According to ωB97X-D3(BJ), gaseous TaCl4(NiPr2) (name: tetrachloro(diisopropylamido)tantalum) has a widest angle at tantalum between Ta–Cl and Ta–N bonds of 120 °.